compound  symmetry  system  functional  remark  result
SnGe3  P3m1  -  DFT-PBEsol  -  density of states within about 0.4 eV of the Fermi level 0.126 states/eV per atom
Mo1 N1  No. 194  -  LAK  -  density of states within about 0.4 eV of the Fermi level 0.384 states/eV per atom
Ca1 N2  No. 139  -  LAK  -  density of states within about 0.4 eV of the Fermi level 0.456 states/eV per atom
SnMoS2Se2  P3m1  Nb substituting for Sn, 1 in 4  PBE+D3(BJ)  -  density of states within about 0.4 eV of the Fermi level 0.264 states/eV per atom
Li1 O4 Ti2  No. 141  Na replacing Li, 1 out of 4  MS2  -  density of states within about 0.4 eV of the Fermi level 0.334 states/eV per atom
orthorhombic NiGe(0 1 0) surface  No. 62  slab thickness = 7.0 Å  DFT-r2SCAN  -  density of states within about 0.4 eV of the Fermi level 0.520 states/eV per atom
Mo2 Nb1 Se8 W1  No. 25  -  PBE+D3(BJ)  -  density of states within about 0.4 eV of the Fermi level 0.281 states/eV per atom; energy of mixing from NbMo3Se8 and NbW3Se8 in the Pmm2 structure -0.485 meV/atom
C1 Mo2 N3 Ta2  No. 156  -  WC  -  density of states within about 0.4 eV of the Fermi level 0.376 states/eV per atom
1T-TaS2  -  Bi replacing Ta, 25% Bi doping  rev-vdW-DF2  -  density of states within about 0.4 eV of the Fermi level 0.351 states/eV per atom
TiTaNbC3  P3m1  -  WC  -  density of states within about 0.4 eV of the Fermi level 0.317 states/eV per atom
C3 Ge2 Si5  No. 8  -  vdW-DF-C09  -  density of states within about 0.4 eV of the Fermi level 0.152 states/eV per atom
C4 Si2 Ta1 Ti1  No. 156  P replacing Si (site 1 of 2), 12.5% P doping  DFT-PBE  -  density of states within about 0.4 eV of the Fermi level 0.299 states/eV per atom
C49-TiSi2  -  W replacing Ti, 25% W doping  PW91  -  density of states within about 0.4 eV of the Fermi level 0.398 states/eV per atom
Br3 Cl3 Ru2  No. 38  -  r²SCAN+rVV10  -  density of states within about 0.4 eV of the Fermi level 0.581 states/eV per atom
C3 N1 Ti4  No. 221  F replacing N, 1 out of 4  LAK  -  density of states within about 0.4 eV of the Fermi level 0.240 states/eV per atom
Na1 Pb1 Pd1  No. 69  -  DFT-PBEsol  -  density of states within about 0.4 eV of the Fermi level 0.380 states/eV per atom
β-MnO2  P42/mnm  neutral O vacancy, 24-atom cell  DFT (LDA)  -  density of states within about 0.4 eV of the Fermi level 0.321 states/eV per atom; spin polarisation near the Fermi level -5.42 %; net spin moment of the cell 0.106 μB; largest spin moment on one atom 3.213 μB
Hg1 In1 Pt1  No. 156  Cd replacing In (site 3 of 3), 1 out of 12  DFT-r2SCAN  -  density of states within about 0.4 eV of the Fermi level 0.364 states/eV per atom
C1 N1 Ti2  No. 166  -  WC  -  density of states within about 0.4 eV of the Fermi level 0.319 states/eV per atom
Al5 Au1 W2  No. 123  neutral Au vacancy, 32 atoms/cell  DFT-PBEsol  -  density of states within about 0.4 eV of the Fermi level 0.320 states/eV per atom
Co3 Nb2 Ta1  No. 123  Zr replacing Nb, 1 out of 8  DFT-PBEsol  -  density of states within about 0.4 eV of the Fermi level 1.111 states/eV per atom; spin polarisation near the Fermi level -1.79 %; net spin moment of the cell 19.49 μB; largest spin moment on one atom 1.373 μB
Ga1 In4 Sb5  No. 8  Cd replacing In (site 3 of 4), 1 out of 12  DFT-r2SCAN  doubtful  density of states within about 0.4 eV of the Fermi level 0.134 states/eV per atom
Mo2Ta2S7Se  P3m1  Br substituting for S (site 7 of 7), 1 in 21  PBE+D3(BJ)  doubtful  density of states within about 0.4 eV of the Fermi level 0.303 states/eV per atom
Ga19 Pb1 Pd4  No. 83  -  DFT-PBEsol  doubtful  density of states within about 0.4 eV of the Fermi level 0.262 states/eV per atom